Computed values

Task: estimate the harmonic transition-state theory on r2SCAN+rVV10//rev-vdW-DF2 result for AlHI2* → AlI2* + H* on the Al-terminated Al3Ta(110) surface (remark: the same calculation in rev-vdW-DF2 missed its lab check on barriers).
Answer: log10 of the forward rate constant in s⁻¹ (200 °C) 5.7, log10 of the forward rate constant in s⁻¹ (300 °C) 7.1, log10 of the forward rate constant in s⁻¹ (400 °C) 8.2 and log10 of the reaction probability per collision from the gas (300 °C) 0.0

Task: estimate the harmonic transition-state theory on r2SCAN+rVV10//rev-vdW-DF2 result for CH2C* → CHC* + H* on Ir(211) (remark: the same calculation in rev-vdW-DF2 missed its lab check on barriers).
Answer: log10 of the forward rate constant in s⁻¹ (200 °C) 12.0, log10 of the forward rate constant in s⁻¹ (300 °C) 12.2, log10 of the forward rate constant in s⁻¹ (400 °C) 12.3 and log10 of the backward rate constant in s⁻¹ (300 °C, per site at unit coverages) 4.5

Q: What does harmonic transition-state theory on optB88-vdW//rev-vdW-DF2 give for N(CH3)2* + H2O* → HN(CH3)2* + OH* on Mo(110) (remark: the same calculation in rev-vdW-DF2 missed its lab check on barriers)?
A: The log10 of the forward rate constant in s⁻¹ (200 °C, per site at unit coverages) is 7.8, the log10 of the forward rate constant in s⁻¹ (300 °C, per site at unit coverages) is 8.6, the log10 of the forward rate constant in s⁻¹ (400 °C, per site at unit coverages) is 9.1 and the log10 of the backward rate constant in s⁻¹ (300 °C, per site at unit coverages) is 3.7.

Task: estimate the harmonic transition-state theory on optB88-vdW//rev-vdW-DF2 result for scission of surface-bound Al(C2H5)Cl into surface-bound AlCl and C2H5 on the Al/Ir termination of IrAl(110) (remark: the same calculation in rev-vdW-DF2 missed its lab check on barriers).
Answer: log10 of the forward rate constant in s⁻¹ (200 °C) 5.2, log10 of the forward rate constant in s⁻¹ (300 °C) 6.5, log10 of the forward rate constant in s⁻¹ (400 °C) 7.3 and log10 of the backward rate constant in s⁻¹ (300 °C, per site at unit coverages) 5.4

Q: What does harmonic transition-state theory on RPBE//rev-vdW-DF2 give for CNH* -> NH* + C* at the Si-terminated tetragonal MoSi2 (112) surface (remark: the barrier may be too low, as DFT didn't follow the whole path)?
A: The log10 of the forward rate constant in s⁻¹ (200 °C) is 3.3, the log10 of the forward rate constant in s⁻¹ (300 °C) is 5.1 and the log10 of the forward rate constant in s⁻¹ (400 °C) is 6.4.

Q: What does harmonic transition-state theory on rev-vdW-DF2 give for scission of surface-bound SiClCH3 into surface-bound CH3 and SiCl on the Co/Si termination of CoSi(100) (remark: this method missed its lab check on barriers)?
A: The log10 of the forward rate constant in s⁻¹ (200 °C) is 1.9, the log10 of the forward rate constant in s⁻¹ (300 °C) is 3.9, the log10 of the forward rate constant in s⁻¹ (400 °C) is 5.2 and the log10 of the backward rate constant in s⁻¹ (300 °C, per site at unit coverages) is 6.4.

Q: What does harmonic transition-state theory on rev-vdW-DF2 give for the reaction Al(CH3)2Cl2* + ScCl2* → Al(CH3)Cl2* + Sc(CH3)Cl2* on Al/Sc-terminated Al3Sc(111) (remark: this method missed its lab check on barriers; the saddle is only one stage's, and another may be higher; DFT didn't follow the whole path)?
A: The log10 of the forward rate constant in s⁻¹ (200 °C, per site at unit coverages) is 3.3, the log10 of the forward rate constant in s⁻¹ (300 °C, per site at unit coverages) is 5.1, the log10 of the forward rate constant in s⁻¹ (400 °C, per site at unit coverages) is 6.3 and the log10 of the backward rate constant in s⁻¹ (300 °C, per site at unit coverages) is 2.0.

Task: estimate the harmonic transition-state theory on optB88-vdW//rev-vdW-DF2 result for CH3CHCH* → CH2CHCH* + H* on the Al-terminated θ-CuAl2(001) surface (remark: the same calculation in rev-vdW-DF2 missed its lab check on barriers).
Answer: log10 of the forward rate constant in s⁻¹ (200 °C) 1.3, log10 of the forward rate constant in s⁻¹ (300 °C) 3.4, log10 of the forward rate constant in s⁻¹ (400 °C) 4.8 and log10 of the backward rate constant in s⁻¹ (300 °C, per site at unit coverages) 6.8

Q: What does harmonic transition-state theory on RPBE//rev-vdW-DF2 give for the reaction NH3* → NH2* + H* on Ru(0001) precovered with 1.3 (EtCp) per nm² (1.59 nm² cell)?
A: The log10 of the forward rate constant in s⁻¹ (200 °C) is -0.3, the log10 of the forward rate constant in s⁻¹ (300 °C) is 2.0, the log10 of the forward rate constant in s⁻¹ (400 °C) is 3.7 and the log10 of the backward rate constant in s⁻¹ (300 °C, per site at unit coverages) is 1.1.

Q: What does harmonic transition-state theory on optB88-vdW//rev-vdW-DF2 give for Ni(CO)3* dissociation to Ni(CO)2* + CO* on NiSi2(111)-Si (remark: the same calculation in rev-vdW-DF2 missed its lab check on barriers; the saddle has no imaginary mode on a rigid slab)?
A: The log10 of the forward rate constant in s⁻¹ (200 °C) is 9.7, the log10 of the forward rate constant in s⁻¹ (300 °C) is 10.2, the log10 of the forward rate constant in s⁻¹ (400 °C) is 10.5 and the log10 of the backward rate constant in s⁻¹ (300 °C, per site at unit coverages) is 12.9.

Q: What does harmonic transition-state theory on optB88-vdW//rev-vdW-DF2 give for SiBrI* dissociation into SiBr* and I* on the Si-terminated C49-TiSi2(021) surface (a < c < b) (remark: the same calculation in rev-vdW-DF2 missed its lab check on barriers; the saddle has no imaginary mode on a rigid slab)?
A: The log10 of the forward rate constant in s⁻¹ (200 °C) is 12.2, the log10 of the forward rate constant in s⁻¹ (300 °C) is 12.2, the log10 of the forward rate constant in s⁻¹ (400 °C) is 12.2 and the log10 of the backward rate constant in s⁻¹ (300 °C, per site at unit coverages) is 5.4.

Task: estimate the harmonic transition-state theory on rev-vdW-DF2 result for the reaction SiHOC(CH3)(CHC(CH3)(O))* → SiOC(CH3)(CHC(CH3)(O))* + H* on Ni/Si-terminated NiSi(010) (axes b < a < c) (remark: this method missed its lab check on barriers).
Answer: log10 of the forward rate constant in s⁻¹ (200 °C) 9.6, log10 of the forward rate constant in s⁻¹ (300 °C) 10.3, log10 of the forward rate constant in s⁻¹ (400 °C) 10.8 and log10 of the backward rate constant in s⁻¹ (300 °C, per site at unit coverages) 7.9

Q: What does harmonic transition-state theory on r2SCAN+rVV10//rev-vdW-DF2 give for the cyclo[C(CH2CH3)(SiI3)CHCHCHCH](ad) → C2H5C5H4(ad) + SiI3(ad) step on the Si termination of IrSi(011) (unit cell with b < a < c) (remark: the same calculation in rev-vdW-DF2 missed its lab check on barriers)?
A: The log10 of the forward rate constant in s⁻¹ (200 °C) is 0.9, the log10 of the forward rate constant in s⁻¹ (300 °C) is 3.3, the log10 of the forward rate constant in s⁻¹ (400 °C) is 5.0, the log10 of the backward rate constant in s⁻¹ (300 °C, per site at unit coverages) is -12.0 and the log10 of the reaction probability per collision from the gas (300 °C) is 0.0.

Task: estimate the harmonic transition-state theory on RPBE//rev-vdW-DF2 result for CH3* → CH2* + H* on Hf/N-terminated HfN(100) (remark: the program warned about an electronic state).
Answer: log10 of the forward rate constant in s⁻¹ (200 °C) -4.5, log10 of the forward rate constant in s⁻¹ (300 °C) -1.6, log10 of the forward rate constant in s⁻¹ (400 °C) 0.5 and log10 of the backward rate constant in s⁻¹ (300 °C, per site at unit coverages) 5.7

Q: What does harmonic transition-state theory on r2SCAN+rVV10//rev-vdW-DF2 give for CF3C(O)CC(O)O* → CF2C(O)CC(O)O* + F* on Cu(111) (remark: the same calculation in rev-vdW-DF2 missed its lab check on barriers)?
A: The log10 of the forward rate constant in s⁻¹ (200 °C) is 4.7, the log10 of the forward rate constant in s⁻¹ (300 °C) is 6.2, the log10 of the forward rate constant in s⁻¹ (400 °C) is 7.2 and the log10 of the backward rate constant in s⁻¹ (300 °C, per site at unit coverages) is 10.1.

Task: estimate the harmonic transition-state theory on optB88-vdW//rev-vdW-DF2 result for RuCl(CO)* → Ru(CO)* + Cl* on the Al-terminated RuAl(100) surface (remark: the same calculation in rev-vdW-DF2 missed its lab check on barriers).
Answer: log10 of the forward rate constant in s⁻¹ (200 °C) 9.5, log10 of the forward rate constant in s⁻¹ (300 °C) 10.1, log10 of the forward rate constant in s⁻¹ (400 °C) 10.5 and log10 of the backward rate constant in s⁻¹ (300 °C, per site at unit coverages) 7.9

Q: What does harmonic transition-state theory on rev-vdW-DF2 give for the reaction RuO3(OH)* → RuO3* + OH* on Ru/Si-terminated CsCl-type RuSi(110) (remark: this method missed its lab check on barriers; the surface itself rearranges; only an estimate, as no saddle converged; a reactant or product has no intact minimum)?
A: The log10 of the forward rate constant in s⁻¹ (200 °C) is 6.5, the log10 of the forward rate constant in s⁻¹ (300 °C) is 7.7 and the log10 of the forward rate constant in s⁻¹ (400 °C) is 8.5.

Task: estimate the harmonic transition-state theory on rev-vdW-DF2 result for the reaction SiCl2* → SiCl* + Cl* on Si-terminated ZrSi2(021) (axes c < a < b) (remark: this method missed its lab check on barriers; the saddle is mainly another motion than the bond's breaking).
Answer: log10 of the forward rate constant in s⁻¹ (200 °C) 10.0, log10 of the forward rate constant in s⁻¹ (300 °C) 10.4, log10 of the forward rate constant in s⁻¹ (400 °C) 10.7, log10 of the backward rate constant in s⁻¹ (300 °C, per site at unit coverages) 2.9 and log10 of the reaction probability per collision from the gas (300 °C) 0.0

Task: estimate the harmonic transition-state theory on rev-vdW-DF2 result for the reaction Mo(NH2)(HI)* → Mo(NH2)* + HI* on Mo/N-terminated β-Mo2N(001) (remark: this method missed its lab check on barriers).
Answer: log10 of the forward rate constant in s⁻¹ (200 °C) 9.0, log10 of the forward rate constant in s⁻¹ (300 °C) 9.6, log10 of the forward rate constant in s⁻¹ (400 °C) 10.1 and log10 of the backward rate constant in s⁻¹ (300 °C, per site at unit coverages) 10.8

Task: estimate the harmonic transition-state theory on RPBE//rev-vdW-DF2 result for TiF4* + AlH2* → AlH2F* + TiF3* on Al3Ti(110) (Al termination) (remark: the saddle has no imaginary mode on a rigid slab).
Answer: log10 of the forward rate constant in s⁻¹ (200 °C, per site at unit coverages) 7.1, log10 of the forward rate constant in s⁻¹ (300 °C, per site at unit coverages) 8.1, log10 of the forward rate constant in s⁻¹ (400 °C, per site at unit coverages) 8.8 and log10 of the backward rate constant in s⁻¹ (300 °C, per site at unit coverages) 10.9

Q: What does harmonic transition-state theory on r2SCAN+rVV10//rev-vdW-DF2 give for the elementary step C2H5* → CH3CH* + H* on the Si-terminated (011) surface of PtSi (axes b < a < c) (remark: the same calculation in rev-vdW-DF2 missed its lab check on barriers)?
A: The log10 of the forward rate constant in s⁻¹ (200 °C) is -6.3, the log10 of the forward rate constant in s⁻¹ (300 °C) is -2.9, the log10 of the forward rate constant in s⁻¹ (400 °C) is -0.6 and the log10 of the backward rate constant in s⁻¹ (300 °C, per site at unit coverages) is 3.1.

Q: What does harmonic transition-state theory on optB88-vdW//rev-vdW-DF2 give for the reaction SiI2OH* → SiIOH* + I* on Si-terminated Mo3Si(110) (remark: the same calculation in rev-vdW-DF2 missed its lab check on barriers)?
A: The log10 of the forward rate constant in s⁻¹ (200 °C) is 10.6, the log10 of the forward rate constant in s⁻¹ (300 °C) is 10.9, the log10 of the forward rate constant in s⁻¹ (400 °C) is 11.1 and the log10 of the backward rate constant in s⁻¹ (300 °C, per site at unit coverages) is 11.9.

Task: estimate the harmonic transition-state theory on RPBE//rev-vdW-DF2 result for the reaction CHC* → CH* + C* on Al/Co-terminated CoAl(110).
Answer: log10 of the forward rate constant in s⁻¹ (200 °C) -4.9, log10 of the forward rate constant in s⁻¹ (300 °C) -1.8, log10 of the forward rate constant in s⁻¹ (400 °C) 0.3 and log10 of the backward rate constant in s⁻¹ (300 °C, per site at unit coverages) -1.4

Q: What does harmonic transition-state theory on r2SCAN+rVV10//rev-vdW-DF2 give for CH3N(CH3)CH2CHNCH3* → CH3N(CH3)CH2CNCH3* + H* on the Si-terminated CoSi2(111) surface (remark: the same calculation in rev-vdW-DF2 missed its lab check on barriers)?
A: The log10 of the forward rate constant in s⁻¹ (200 °C) is 10.2, the log10 of the forward rate constant in s⁻¹ (300 °C) is 10.7, the log10 of the forward rate constant in s⁻¹ (400 °C) is 11.1, the log10 of the backward rate constant in s⁻¹ (300 °C, per site at unit coverages) is 7.3 and the log10 of the reaction probability per collision from the gas (300 °C) is 0.0.